clean W(110), reaction [C5H4N]* + HfI4 → I* + [C5H4N]HfI3* at a full inhibitor layer of pyridine (bound by pyridine → C5H4N* + ½ H2; 4.7 per nm²), less one molecule per cell,, lateral cell area 1.48 nm², under 10 Pa of gas; transition-state theory on r²SCAN+rVV10 (remark: not checked against measurements; from a constrained structure, not a true saddle; the top may be a constrained point on the way into the layer; with estimated vibrations); log10 of the net rate per site in s⁻¹, ignoring competing reactions (150 °C): 1.6; log10 of the net rate per site in s⁻¹, ignoring competing reactions (250 °C): 1.1; log10 of the net rate per site in s⁻¹, ignoring competing reactions (350 °C): 0.3